Simulation summary

According to PBEsol ΔSCF on HSE06 geometries, an O atom (bonded to 3 Al at 1.74 to 1.85 Å; 2.9 Å from the defect's centre; 1.3 Å into the amorphous Al2O3 from the interface at the N face (000-1) of Al0.25Ga0.75N) at an N dangling bond (backed by two Ga and one Al) with S in place of the N (charge 0; 0.6 Å into the Al0.25Ga0.75N from the interface at the N face (000-1) of Al0.25Ga0.75N) in a stack of Al₂O₃ on (0001)-oriented Al₀.₂₅Ga₀.₇₅N (remark: atoms' shifts narrowly missed their lab check; one small model of the interface; the glass has partly ordered) has a core-level O 1s binding-energy shift (relative to the same atom without the defect) of -0.17 eV, an initial-state part of the O 1s shift (relative to the same atom without the defect) of -0.20 eV and a final-state (screening) part of the O 1s shift (relative to the same atom without the defect) of 0.03 eV.

According to TASK, substitutional nitrogen (N_O) near the interface in an amorphous HfO₂-on-InGaZn₄O₇ stack, both layers amorphous (2.7 Å into the amorphous InGaZn4O7 from interface 1) (remark: one site in one model; shallow levels aren't counted; includes a wider rearrangement of the stack; a more oxidized form may be more stable; its depth differs with its charge) has a stable charge with the Fermi level at the VBM of amorphous InGaZn4O7 of 5 e.

According to r²SCAN, hafnium diboride (HfB₂) (P6/mmm) (AlB2-type structure, in shear on (0001) along [1-100], other stresses relaxed) has a shear modulus (at small strain) of 273 GPa.

According to r²SCAN, an O atom (bonded to 2 Ga and 1 Zn; to 1 In, 2 Ga and 1 Zn without the defect; 2.62 Å from the defect) at an O vacancy holding two H (charge 0; as two H on metals; the missing O was bonded to 2 In, 1 Ga and 1 Zn; nearest metals Zn at 1.7 Å, Ga at 2.0 Å, In at 2.8 Å, In at 2.8 Å and In at 3.2 Å) in a-In–Ga–Zn–O with cation ratio In:Ga:Zn = 3:2:1 (remark: such values missed their lab check; a learned potential made the glass; includes a lasting rearrangement of the glass) has a quadrupole coupling C_Q of ¹⁷O of 4.82 MHz and a field-gradient asymmetry η of 0.67.

At the optB88-vdW//rev-vdW-DF2 level, Cp adsorbed on Mo/Si-terminated tetragonal MoSi2(110) (remark: the same calculation in rev-vdW-DF2 missed its lab check) shows a formation energy (against CH4(g) and H2(g)) of 4.91 eV.

According to r²SCAN+rVV10//rev-vdW-DF2, the reaction Ni(iPr-dad)2* → Ni(iPr-dad)* + iPr-dad* on Ni/Si-terminated NiSi(111) precovered with 3.9 Cl per nm² (1.54 nm² cell, iPr-dad: 1,4-diisopropyl-1,4-diazabutadiene) (remark: the same calculation in rev-vdW-DF2 missed its lab check on clean surfaces' barriers; the search may have missed a lower arrangement of the layer) has an energy of the transition state relative to the gas-phase reactant of 0.07 eV.

At the PBEsol on HSE06 geometries level, the Fe_Ga-Liᵢ associate in gallium mononitride (GaN) (charge +1, spin 5/2, about Cs symmetry, nucleus: Ga with 4 N at 1.94 to 1.95 Å, 3.19 Å from the atom with the most spin) (remark: the isotropic part lacks core polarization) shows an isotropic ⁶⁹Ga hyperfine coupling a of 8.01 MHz and an axial ⁶⁹Ga hyperfine coupling b (A∥ = a + 2b) of 1.39 MHz.

According to r²SCAN, decohesion at a (111) layer of interstitial hydrogen atoms in carbon (C) (Fd3̄m) (36.48 H per nm² or 2 per primitive cell of the plane, neutral cell, cut between atomic planes 1.54 Å apart) (remark: the guests by themselves already part the crystal; on a k-mesh that may miss the band edges) has a calculated band gap (at a rigid opening of 0.25 Å) of 3.28 eV, a calculated band gap (at a rigid opening of 0.45 Å) of 3.15 eV, a calculated band gap (at a rigid opening of 0.65 Å) of 3.04 eV, a calculated band gap (at a rigid opening of 0.9 Å) of 2.94 eV, a calculated band gap (at a rigid opening of 1.4 Å) of 2.77 eV and a calculated band gap (at a rigid opening of 2.2 Å) of 2.74 eV.

At the PW6B95-D3(BJ)//ωB97X-D3(BJ) level, the reactant complex of the gas-phase ligand exchange PtH(CH3)2Cp + BH3 → PtH2(CH3)Cp + BH2CH3 (singlet) (remark: not checked against measurements) shows an enthalpy at 298 K relative to the separated reactants of -46.0 kJ/mol.

At the r²SCAN+rVV10 level, the band of the Hf-O stretch of OH bonded to Hf and In (mixed with the In-O stretch of OH bonded to Hf and In; one mode per cell) at the reacting site after the step O-HfCl3* + H2O → O-HfCl2(OH)* + HCl (earlier: HfCl4 binds at O-H and loses Cl as HCl) on a-InGaZnO₄ (6.9 OH/nm²) (1.2 nm² cell) (remark: one small patch, and a learned potential made the glass; other bonds also changed, which the equation doesn't show; the product may have lower forms) shows a mean length of the stretching bonds of 2.159 Å and a Cartesian force constant between the bond's two atoms (along the bond) of 5.7 eV/Å².

At the r²SCAN with a full core hole level, an O atom (neighbours In at 2.04 Å (which has 5 O), In at 2.10 Å (5 O), In at 2.11 Å (5 O), In at 2.44 Å (7 O)) in a-In–Ga–Zn–O with cation ratio In:Ga:Zn = 4:1:1 (defect-free, quenched sample 7, rearranged to a lower form, 1 eV broadening, energy scale calibrated to ZnO's measured peak) (remark: such values missed their lab check; a learned potential made the glass) shows an onset of the O K-edge absorption (where the cross-section reaches 0.25 Mb) of 531.85 eV, a centroid of the O K-edge absorption (over 528 to 548 eV) of 538.38 eV, a peak energy of the O K-edge absorption (1st of 3 peaks) of 533.4 eV, a peak energy of the O K-edge absorption (2nd of 3 peaks) of 539.2 eV and a peak energy of the O K-edge absorption (3rd of 3 peaks) of 543.5 eV.

At the LAK on r²SCAN geometries level, an O atom (bonded to 3 In; 3.39 Å from the defect) at an O vacancy (charge +2; the missing O was bonded to 3 In and 1 Ga; nearest metals In at 2.3 Å, In at 2.3 Å, Ga at 2.5 Å, In at 2.9 Å and Ga at 3.6 Å) in amorphous indium gallium oxide with an atomic In:Ga ratio of 1:2 (remark: such values missed their lab check; a learned potential made the glass; includes a lasting rearrangement of the glass) shows a quadrupole coupling C_Q of ¹⁷O of 5.00 MHz.

At the ωB97M-V/SMD//B3LYP-D4 with 12 explicit outer waters level, the dissociation equilibrium [Co(C₂HO₄)(H₂O)₅]²⁺ ⇄ H⁺ + [Co(C₂O₄)(H₂O)₄]⁺ + H₂O in aqueous medium (ligand, in any protonation state: oxalate) (remark: this method missed its lab check; the method's mean absolute error on like measurements is 1.6 log units; a structure keeps a stray imaginary mode) shows a pKa at 25 °C of -6.1 and a standard Gibbs energy of reaction at 25 °C of -34.6 kJ/mol.

According to ωB97X-D3(BJ), the TaCl₄···GeH₃Cl product complex formed by gas-phase abstraction from TaCl₅ by GeH₃ (doublet) has a Ta-Cl distance (bond that the reaction breaks) of 2.69 Å, a Ta-Cl Mayer bond order (bond that the reaction breaks) of 0.35, a Ge-Cl distance (bond that the reaction forms) of 2.21 Å and a Ge-Cl Mayer bond order (bond that the reaction forms) of 0.82.

At the r²SCAN+rVV10 with HSE06 band edges level, Nb_In in indium monoantimonide (InSb) (remark: a charge may not be stable; this method missed its lab check) shows a lowest stable charge of 0.00 e.

At the r²SCAN with a full core hole level, an O atom (neighbours Zn at 1.85 Å (which has 3 O), Ga at 1.96 Å (5 O), Zn at 1.98 Å (4 O), Zn at 2.10 Å (4 O); 3.27 Å from the defect) at an O vacancy (charge 0; the missing O was bonded to 4 Zn; nearest metals Zn at 1.6 Å, Zn at 1.8 Å, Zn at 1.9 Å, Zn at 2.6 Å and Ga at 3.5 Å) in a-In–Ga–Zn–O with cation ratio In:Ga:Zn = 1:3:6 (remark: such values missed their lab check; a learned potential made the glass) shows a shift of the onset of the O K-edge absorption (relative to the same atom without the defect) of -0.13 eV and a shift of the centroid of the O K-edge absorption (relative to the same atom without the defect) of 0.13 eV.